Simulation summary

PBE run on Sn2Zr2Te3Se5, ultrathin sheet finished: work function = 5.56 eV
LDA run on copper nickel oxide (CuNiO4), ultrathin sheet (remark: doubtful) finished: work function = 8.00 eV
LDA run on GaSbSe3, ultrathin sheet finished: work function = 4.32 eV
PBEsol run on hafnium niobium molybdenum sulfide (HfNbMoS6), ultrathin sheet finished: work function = 5.51 eV
PBE run on HfNbSe4, sheet finished: work function = 4.98 eV
PBE run on molybdenum ditelluride, ultrathin sheet finished: work function = 4.51 eV
PBEsol run on Fe2SeTe, ultrathin sheet finished: work function = 4.48 eV
PW91 run on niobium molybdenum sulfide (NbMoS4), ultrathin sheet finished: work function = 6.04 eV
LDA run on SnHfSSe3, ultrathin sheet finished: work function = 6.12 eV
PBE run on AsTaSe4, sheet (remark: doubtful) finished: work function = 5.22 eV
WC run on hafnium zirconium tantalum selenide (Hf2ZrTaSe8), ultrathin sheet, uniaxially strained in-plane by +0.5%, normal to a shortest lattice vector finished: work function = 5.14 eV
PBE run on tantalum tungsten sulfide (TaWS4), ultrathin sheet, uniaxial strain ε_xx = +3%, x ∥ shortest lattice vector finished: work function = 5.84 eV
PBEsol run on GeMoTe3, ultrathin sheet (remark: doubtful) finished: work function = 4.86 eV
PBEsol run on cupric oxide, ultrathin sheet finished: work function = 5.03 eV
PBE run on Nb2CO2, ultrathin sheet, +2% equibiaxial in-plane strain finished: work function = 5.66 eV
PBEsol run on MoVSeTe3, ultrathin sheet, +1.2% equibiaxial in-plane strain (remark: doubtful) finished: work function = 5.15 eV